Calculations on a neutral Bi-on-Mg antisite (site 3 of 5) in Mg14InBi in P4/mmm, tetragonal (32-atom supercell, elemental reference states) with DFT (PBEsol) yield a formation energy of 0.13 eV.

Calculations on Zn at the As position (site 1 of 4) in anorpiment (arsenious sulfide) (substituted fraction x = 1/16) with DFT-LDA (remark: doubtful: it includes the strain energy of another functional's geometry) yield a substitution energy of 0.40 eV.

With BLYP, we obtain for a neutral Y vacancy in YTaAl in P4/nmm, tetragonal (24-atom supercell, elemental reference states) (remark: doubtful: it includes the strain energy of another functional's geometry) a formation energy of 2.50 eV.

With r2SCAN meta-GGA, we obtain for the (100) facet of SrCo2N2 in I4/mcm, tetragonal (9.0 Å thick film) a surface energy of 2.12 J/m².

Calculations on the (11-20) surface of SrAuAs in P-6m2 (4.4 Å film) with DFT (PBEsol) yield a surface energy of 0.87 J/m².

Calculations on Pb at the Li position (site 1 of 2) in Li3HTeO4 in P21/m, monoclinic (substituted fraction x = 1/12) with r2SCAN+D3(BJ) yield a substitution energy of 4.65 eV.

Calculations on the (010) facet of Sr2CoReO6 in P21/c, monoclinic (8.3 Å thick film) with DFT (PBEsol) (remark: not the ground state; doubtful) yield a calculated band gap of 0.00 eV.

With r2SCAN meta-GGA, we obtain for AgGaTeSe in I212121, orthorhombic a formation energy of -0.40 eV per atom.

Calculations on WMo10 in C2/m, monoclinic with HSE06 hybrid DFT (remark: doubtful: it includes the strain energy of another functional's geometry) yield a formation energy of 0.00 eV per atom.

With PET-MAD-S 1.6 (machine-learned potential), we obtain for a neutral La vacancy in LaPdGeP in P4/nmm, tetragonal (32-atom supercell, elemental reference states) a formation energy of 5.21 eV.

With PET-OMat-S (machine-learned potential), we obtain for the (100) facet of CaNi2O5 in Pmmn, orthorhombic (7.2 Å thick film) a surface energy of 0.75 J/m².

With HSE06 hybrid DFT, we obtain for ordered Cd0.5Zn0.5S in Pna21, orthorhombic a calculated smallest direct gap of 2.657 eV.

Calculations on RhIn2 in I4/mcm, tetragonal with MACE-MPA-0 (machine-learned potential) yield an elastic constant C44 of 39.08 GPa, a Poisson's ratio (Hill average) of 0.264, a longitudinal speed of sound in a polycrystal of 3.759 km/s, a transverse speed of sound in a polycrystal of 2.128 km/s and an elastic Debye temperature of 256.7 K.

Calculations on MnRu2As in Fm-3m, cubic with PBEsol+DMFT yield a calculated band gap of 0.00 eV.

With DFT (PBEsol), we obtain for the (110) facet of ScIrCoSn in F-43m, cubic (6.7 Å thick film) a magnetic moment of 0.02 μB per atom.

Calculations on the (010) facet of TaWMo2 in Imm2, orthorhombic (9.0 Å thick film) with r2SCAN meta-GGA yield a density of states within about 0.2 eV of the Fermi level of 0.661 states/eV per atom.